PBEsol predicts that Pa2AlC2 [I4/mmm] has an average volume per atom of 16.0 Å³/atom.

r2SCAN predicts that the (112) surface of NaCdBi [Pnma] has a work function φ of 3.84 eV.

r2SCAN predicts that Mn2Sc2O7 [Fd-3m] has a ΔHf of -2.87 eV/atom.

r2SCAN+U+rVV10 gives MnWO4(SeO3) [P21/c] a ΔHf of -1.63 eV/atom.

r2SCAN predicts that Ba2VO4 [I4/mmm] has an average volume per atom of 15.1 Å³/atom.

r2SCAN gives the Mn2Nb5O4(101) surface [I4/mmm] (non-spin-polarized) an E_surf of 2.41 J m⁻².

r2SCAN gives Ba3Nb2Mo2O12 [Fdd2] a bulk modulus B0 of 172 GPa.

r2SCAN+rVV10 gives Ti3PtP2 [Pmma] a ΔHf of -1.14 eV/atom.

In the lab, MgNb2O6 (columbite, Pbcn) shows a density of 5.04 g/cm³. r2SCAN predicts that MgNb2O6 [Pbcn] (non-spin-polarized) has a D_calc of 4.91 g/cc and a cohesive energy per atom of 6.46 eV/atom.

optB86b-vdW gives Zn2PdBr6 [C2/m] a D_calc of 4.43 g/cc and a formation energy ΔEcp relative to the most competing phases of 40 meV/atom.

r2SCAN gives W2MoN5 [Cm] a ΔHf of -0.50 eV/atom.

r2SCAN+rVV10 gives BiSc2AlTe5 [P63/mmc] a D_calc of 5.78 g/cc, a formation energy ΔEcp relative to the most competing phases of 313 meV/atom, a cohesive energy per atom of 3.70 eV/atom and a total density of states (TDOS) at EF of 0.43 per eV per atom.

r2SCAN predicts that Zn4SiN4 [I-4] has a computed minimum vertical gap between the valence and conduction bands of 1.49 eV.

r2SCAN gives InAlSn3N4 [P1] an average volume per atom of 15.9 Å³/atom.

r2SCAN+rVV10 gives NiBSb2 [P-4m2] (remark: the magnetic order is undecided) a magnetic moment of 0.01 μ_B/atom.

revTPSS predicts that Fe4Ga3Ge [Im-3m] has an average volume per atom of 11.5 Å³/atom.

r2SCAN gives Ca2SnSiTe6 [C2/m] a D_calc of 4.54 g/cc, a formation energy ΔEcp relative to the most competing phases of 160 meV/atom and a cohesive energy per atom of 3.28 eV/atom.

r2SCAN gives YGa3N4 [Pca21] a D_calc of 5.86 g/cc, a formation energy ΔEcp relative to the most competing phases of 56 meV/atom and a cohesive energy per atom of 4.90 eV/atom.

Experimentally, MgS (Fm-3m) has a formation enthalpy of -346 kJ/mol (298.15 K) and a cohesive energy of 739 kJ/mol (heats of formation). the RPA on formation and cohesion (on r2SCAN's orbitals) predicts that NiAs-type MgS has a formation energy E_f at the RPA level of -1.73 eV/atom and an atomisation energy per atom within the random phase approximation (RPA) of 3.78 eV/atom.

r2SCAN gives MgAl2Se4 [Fd-3m] a D_calc of 4.20 g/cc, a formation energy ΔEcp relative to the most competing phases of 51 meV/atom and a cohesive energy per atom of 3.83 eV/atom.

r2SCAN predicts that BaAl2O3(TeO3) [P-1] has a formation energy ΔEcp relative to the most competing phases of 75 meV/atom and a cohesive energy per atom of 5.48 eV/atom.

r2SCAN gives BeMoO3 [P21] an average volume per atom of 9.4 Å³/atom.

As measured, CrF3 (R-3c) has a density of 3.8 g/cm³ (288 to 298 K). r2SCAN+U gives CrF3 [P21/c] a D_calc of 3.81 g/cc and a formation energy ΔEcp relative to the most competing phases of -206 meV/atom.

r2SCAN predicts that the half-Heusler LiCaAs(111) surface (remark: may be polar) has an E_surf of 0.67 J m⁻².

r2SCAN predicts that Cr2ZnGe [I4/mmm] has an average volume per atom of 14.4 Å³/atom.

HSE06 predicts that V4O5 [I4/m] has a computed Eg of 1.69 eV.

r2SCAN+rVV10 predicts that BiOS [P21/m] has a D_calc of 7.30 g/cc, a formation energy ΔEcp relative to the most competing phases of 31 meV/atom and a cohesive energy per atom of 3.80 eV/atom.

r2SCAN+rVV10 predicts that V6Si4O13F2 [P-1] has a highest magnetic moment on any atom of 2.12 μB, a magnetization of 0.00 T and an E(lowest non-FM order) − E(FM) of -298 meV per magnetic atom.

r2SCAN gives Ti3WN6 [R-3] a ΔHf of -1.20 eV/atom.

r2SCAN, by a search for non-collinear orders gives BaLaNiRuO6 [R3] a net magnetisation with non-collinear spins allowed of 0.00 μB per formula unit.

r2SCAN+rVV10 gives Ba3MgTe4 [P21/m] a D_calc of 5.09 g/cc, a formation energy ΔEcp relative to the most competing phases of 20 meV/atom and a cohesive energy per atom of 4.14 eV/atom.

r2SCAN gives TiNi5Ge [I4/mmm] a ΔHf of -0.37 eV/atom.